| Crystal | Symmetry | Theory | Result |
|---|---|---|---|
| tetragonal YScB12 | P4/mmm | r2SCAN meta-GGA | mean Bader charge (Y) 1.96 e; mean Bader charge (Sc) 1.74 e; mean Bader charge (B) -0.31 e |
| monoclinic K3Pr2PmO6 | C2/m | r2SCAN meta-GGA | electron mass (at 11° from [101]) 0.70 m_e; electron mass (along b) 0.71 m_e; electron mass (at 14° from [10−1]) 0.72 m_e |
| orthorhombic ScMg2Sn3 | Cmmm | r2SCAN meta-GGA | nearest neighbours (Mg–Sn) 3.11 Å; nearest neighbours (Sc–Sn) 3.11 Å |
| tetragonal Ba2Pd3CuSn4 | P-4m2 | r2SCAN meta-GGA | electrons per atom (filled shells, Sn 5s) 1.6; band centre from the Fermi level (filled shells, Sn 5s) -7.28 eV; electrons per atom (filled shells, Sn 5p) 3.0; band centre from the Fermi level (filled shells, Sn 5p) -2.49 eV |
| triclinic Ag13Ga2 | P-1 | r2SCAN meta-GGA | electrons per atom (filled shells, Ag 4d) 9.9; band centre from the Fermi level (filled shells, Ag 4d) -4.92 eV; electrons per atom (filled shells, Ga 4s) 1.5; band centre from the Fermi level (filled shells, Ga 4s) -6.35 eV; electrons per atom (filled shells, Ga 4p) 2.6; band centre from the Fermi level (filled shells, Ga 4p) -3.36 eV |
| orthorhombic Ni5Ir3 | Cmmm | r2SCAN meta-GGA | elastic constant (C11) 321 GPa; elastic constant (C12) 224 GPa; elastic constant (C13) 198 GPa; elastic constant (C22) 392 GPa; elastic constant (C23) 199 GPa; elastic constant (C33) 394 GPa |
| AgInHfS4 | Imma | r2SCAN meta-GGA | bulk modulus 73 GPa |
| trigonal Hf10Ge7 | P-31m | r2SCAN meta-GGA | reflectance (450 nm) 46 %; reflectance (550 nm) 46 %; reflectance (633 nm) 47 %; reflectance (650 nm) 47 % |